α-thorium disilicide by DFT (r2SCAN) => enthalpy of formation -0.61 eV atom⁻¹; vs experiment: formation enthalpy = -42 kcal/mol (Cc (tetragonal, α), 298 K)
LiCdBO3 (P-6) by DFT (r2SCAN) => G 30 GPa, elastic modulus 81 GPa
Nb2Ni3Ga (P63/mmc) by DFT (r2SCAN) => maximum atomic magnetic moment μ_max 0.55 Bohr magnetons, saturation magnetization 0.38 T, absolute value of the spin polarization at EF 42 %, energy advantage of parallel spin alignment over the best alternative arrangement 14 meV per magnetic atom
tetragonal Ni2PtGa (P4/mmm, No. 123), (111) facet by DFT (r2SCAN) => r2SCAN-calculated energy of nondissociative adsorption of H2O -0.40 eV